First-principles data

NbGe2 [I4/mmm, No. 139], +0.75% equibiaxial strain in (001)
functional: DFT (PBEsol)
volume: 16 Å³/atom

UNTe [P4/nmm, No. 129]
functional: HSE06+D3(BJ)
calculated band gap: 0.0 eV

C4H10F4GeS2 [P2_1/c, No. 14], external pressure of 6 GPa
functional: PBEsol+D3(BJ)
electron effective mass: 1.82 m_e

ordered BaSrSi0.5Ge0.5 [P-4m2, No. 115]
functional: HSE12s
remark: doubtful
electron effective mass: 1.02 m_e